Simulation summary

We ran HSE on a neutral Te vacancy in Ca2TeO5 (space group C2/c) (32-atom cell, from the pure elements) (remark: doubtful: it includes the strain energy of another functional's geometry) and found that its formation enthalpy is 9.23 eV.